Simulation summary

crystal	space group	case	expt.	method	result
CaF2-type NiSi<sub>2</sub>	-	+3% biaxial strain parallel to (111)	unstrained NiSi2 (C1 (CaF2 type), Fm-3m): density 4.84 g/cm³; unstrained NiSi2 (Fm-3m): a = 5.407 Å (bulk)	DFT-PBE	lattice constant a 5.516 Å; density ρ 4.554 g cm⁻³; mean nearest-neighbour (NN) spacing 2.346 Å; shortest Ni nearest-neighbour distance 2.346 Å; longest Ni bond length in the first coordination shell 2.403 Å; lattice strain perpendicular to the (111) planes -2.115 %
monoclinic Sm3Fe9Ge9Si	Cm	-	-	DFT-PBE	lattice constant a 18.38 Å; unit-cell parameter b 5.234 Å; cell parameter along the c axis 7.807 Å; angle between the a and c axes of the conventional cell 115.1 degrees
orthorhombic ordered Ta<sub>0.2</sub>Nb<sub>0.8</sub>N	Amm2	-	-	DFT-PBEsol	lattice constant a 2.859 Å; unit-cell parameter b 2.933 Å; cell parameter along the c axis 25.39 Å; density ρ 9.710 g cm⁻³; mean nearest-neighbour (NN) spacing 2.212 Å; shortest Ta nearest-neighbour distance 2.200 Å
tetragonal ordered PbHf<sub>0.5</sub>Ti<sub>0.5</sub>O<sub>3</sub>	P4/mmm	15 GPa	-	DFT-PBEsol	lattice constant a 3.945 Å; cell parameter along the c axis 7.810 Å; density ρ 10.06 g cm⁻³; mean nearest-neighbour (NN) spacing 2.090 Å; shortest Pb nearest-neighbour distance 2.716 Å; longest Pb bond length in the first coordination shell 2.836 Å
trigonal BGaP<sub>2</sub>	P3m1	-	-	DFT-PBE	lattice constant a 3.525 Å; cell parameter along the c axis 5.958 Å; density ρ 3.691 g cm⁻³; mean nearest-neighbour (NN) spacing 2.090 Å; shortest P nearest-neighbour distance 1.984 Å; longest P bond length in the first coordination shell 2.360 Å
LiNbS3	R3c	+1% biaxial strain in the (0001) plane	-	DFT-PBE	lattice constant a 6.386 Å; cell parameter along the c axis 16.88 Å; density ρ 3.277 g cm⁻³; mean nearest-neighbour (NN) spacing 2.368 Å; shortest S nearest-neighbour distance 2.318 Å; longest S bond length in the first coordination shell 2.674 Å
trigonal HfO<sub>6</sub>SnZr	P3m1	-	-	DFT-PBE	lattice constant a 3.576 Å; cell parameter along the c axis 9.069 Å; density ρ 8.010 g cm⁻³; mean nearest-neighbour (NN) spacing 2.201 Å
orthorhombic FH<sub>7</sub>Mg<sub>4</sub>	Amm2	under uniaxial strain of -1% in the [010] direction	-	DFT-PBEsol	lattice constant a 6.043 Å; unit-cell parameter b 6.267 Å; cell parameter along the c axis 6.393 Å; density ρ 1.691 g cm⁻³; mean nearest-neighbour (NN) spacing 1.923 Å; shortest H nearest-neighbour distance 1.907 Å